cluster of 4 Nb atoms on Ru(0001), unreacted adsorbed state by GGA-PBEsol (remark: the same calculation in r2SCAN+rVV10 missed its lab check) => energy of the heaped or upright form less the flat-lying form 1.66 eV
nickel (Fm-3m, No. 225), diffusion of interstitial Cl, FM, p(HCl) = p(H2) = 1 bar, dilute limit assumed, compound formation neglected by RPBE + harmonic transition-state theory (remark: not checked against measurements) => log₁₀ of the permeability Φ (atoms m⁻¹ s⁻¹) at 100 °C -64.8, log₁₀ of the permeability Φ (atoms m⁻¹ s⁻¹) at 400 °C -28.3, log₁₀ of the permeability Φ (atoms m⁻¹ s⁻¹) at 800 °C -11.2
dissociation of adsorbed CH3NH into adsorbed CH3 and NH on the Si-terminated (112) surface of tetragonal MoSi2 by rev-vdW-DF2 => dTS(C-N), breaking bond 2.27 Å, absolute value of the transition-state imaginary frequency, frozen slab 512 cm-1, net Bader charge on the adsorbate in the activated complex -1.24 e, ΔZPE‡ (forward) -0.15 eV
a-SiO2 with an OH site density of 4.1 sites/nm², reaction [C4H9O3P]H* + MoOCl4 → [C4H9O3P]MoOCl3* + HCl at a full inhibitor layer of butylphosphonic acid (bound by BuPO3H2 + OH* → PC4H10O3* + H2O; 3.4 per nm²), 1.45 nm² of surface per supercell by r²SCAN+rVV10 (remark: an unconfirmed saddle; one patch of a glass that a learned potential made; the slab has a lower form) => TS bond length of the reacting H–Cl pair 1.40 Å, TS bond length of the reacting Mo–O pair 2.20 Å, TS bond length of the reacting O–H pair 1.47 Å, TS bond length of the reacting Mo–Cl pair 2.58 Å
amorphous InGaZnO_x (In/Ga/Zn molar ratio 1/1/4), O atom (bonded to 1 In, 1 Ga and 2 Zn; 3.34 Å from the defect) at an O vacancy holding two H (charge 0; as two H on metals; the missing O was bonded to 1 In and 3 Zn; nearest metals Zn at 1.9 Å, Zn at 2.1 Å, Zn at 2.3 Å, In at 2.6 Å and Zn at 3.1 Å) by r²SCAN (remark: such values missed their lab check; a learned potential made the glass) => ¹⁷O NMR quadrupolar coupling parameter C_Q -1.99 MHz, EFG asymmetry parameter η 0.62
BPSG with an atomic ratio B:P:Si = 3:2:14 (modeled as Si28B6P4O75), one Ne atom by PBE0-D3(BJ) on r²SCAN+rVV10 geometries (remark: not checked against measurements; the glass is a bond-switching model) => insertion energy at the most favorable site (from the gas phase, negative when bound, median across 5 cells) -0.08 eV
the Al vacancy on Al/Ru-terminated Os2Al3-type Ru2Al3(112), ideal cut, lowest-energy termination by r²SCAN (remark: not checked against measurements; this ideal face wouldn't be stable in equilibrium; uses lower magnetic states in which it wasn't relaxed) => jump attempt frequency across [-110] in Vineyard's harmonic transition state theory 260 THz, ν_imag at the saddle point (magnitude), across [-110] 3.1 THz
F dopant at the O site of amorphous Ga-Zn-O with cation ratio Ga:Zn = 1:5, O site, originally CN = 4 with r(O–Zn) = 1.82, 2.05, 2.12, 2.18 Å by HISS (remark: a learned potential made the glass; not checked against measurements; one site in one model) => reaction energy for filling the oxygen vacancy with ½F2 (charge state 0 → +1, Fermi level at the CBM, negative if favorable) -3.97 eV, reaction energy for filling the oxygen vacancy with ½F2 (charge state +2 → +1, Fermi level at the CBM, negative if favorable) -4.99 eV